According to r²SCAN, Y5Ru2In (I4/mcm) has a modulus of rigidity of 23.8 GPa, a Young modulus of 63.1 GPa, a Poisson coefficient of 0.33, a density ρ of 6.19 g/cc, an incompressibility K of 57.8 GPa and a Ranganathan–Ostoja-Starzewski anisotropy index of 0.64. According to r²SCAN, Ga2InY2 (P4/mbm) (remark: metallic, and in good metals electrons carry most of the heat) has a K/G of 1.49, a speed of longitudinal sound waves of 4.74 km/s, a shear-wave speed cs of 2.82 km/s, a mean acoustic wave velocity of 3.12 km/s, a Debye temperature TD of 328 K and a minimum phonon thermal conductivity of 0.72 W/m-K. At the r2SCAN+rVV10 level, ZnEuSrTe3 (Cmcm) shows an electric field gradient Vzz at Sr of -3.22 ×10²¹ V/m², an EFG asymmetry parameter η at the Sr site of 0.42, an unsigned quadrupole coupling constant (QCC) of Sr of 23.7 MHz, a highest NQR transition frequency for Sr of 3.90 MHz, an electric field gradient Vzz at Eu of -2.33 ×10²¹ V/m² and an EFG asymmetry parameter η at the Eu site of 0.68. According to r2SCAN+U, UPO4Cl (Cmcm) has an O 2p orbital occupancy per atom of 4.9, a centroid of the occupied O 2p PDOS (E_VBM = 0) of -4.29 eV, a Cl 3p orbital occupancy per atom of 5.4 and a centroid of the occupied Cl 3p PDOS (E_VBM = 0) of -2.16 eV. According to r²SCAN, Pd4LaAs3 (P4/mmm) has a bulk elastic modulus of 120 GPa. According to r²SCAN, Cu3HoBa2O6 (P4/mmm) has a K/G of 2.21, a speed of longitudinal sound waves of 4.97 km/s, a shear-wave speed cs of 2.64 km/s, a mean acoustic wave velocity of 2.95 km/s, a Debye temperature TD of 360 K and a minimum phonon thermal conductivity of 0.96 W/m-K. At the r²SCAN level, Ca2Ge(PO4)2·2H2O (P-1) shows a calculated smallest valence-to-conduction band separation at the same k-point of 4.54 eV. According to r2SCAN+U, MnBiTeO6 (P21/c) has a modulus of rigidity of 56.1 GPa, a Young modulus of 144 GPa, a Poisson coefficient of 0.29, a density ρ of 6.88 g/cc, an incompressibility K of 107 GPa and a Ranganathan–Ostoja-Starzewski anisotropy index of 0.90. According to r²SCAN, RhNi2Se4 (P-1) has a nickel 3d density of states at the Fermi energy per eV per nickel atom of 0.65, a rhodium 4d density of states at the Fermi energy per eV per rhodium atom of 0.46 and a selenium 4p density of states at the Fermi energy per eV per selenium atom of 0.33. According to r²SCAN, HfRuPtAl (I-4m2) has a hafnium 5d density of states at the Fermi energy per eV per hafnium atom of 0.21, a ruthenium 4d density of states at the Fermi energy per eV per ruthenium atom of 0.25, a platinum 5d density of states at the Fermi energy per eV per platinum atom of 0.11 and an aluminum 3p density of states at the Fermi energy per eV per aluminum atom of 0.14. According to r²SCAN, Pd15Mg4Te (P4/mmm) has a volume per atom of 15 Å3/atom. At the r2SCAN+rVV10 level, MnCeKTe3 (Cmcm) shows a calculated smallest valence-to-conduction band separation at the same k-point of 0.98 eV and a calculated band-gap energy (incl. SOC) of 0.94 eV. According to r²SCAN, NaKSeO4 (I-4) has a shortest Se–O bond length of 1.65 Å, a shortest Na–O bond length of 2.27 Å and a shortest K–O bond length of 2.71 Å. According to r²SCAN, In2Au2Mg5 (Cmce) has a mean atoms-in-molecules (AIM) charge on Mg of 1.52 e, a mean atoms-in-molecules (AIM) charge on Au of -2.39 e and a mean atoms-in-molecules (AIM) charge on In of -1.40 e. At the r2SCAN + spin-orbit coupling level, ThCuLiSe3 (Cmcm) shows a spin splitting of the valence band of 0.00 meV, a valence-band spin-splitting strength αv of 0.00 eV Å, a conduction band spin-splitting energy of 0.00 meV and a spin-splitting strength α in the conduction band of 0.00 eV Å. At the r2SCAN+U+rVV10 level, CsAgFe2I8 (P-3) shows a total magnetic moment per atom of 0.0 μB/atom.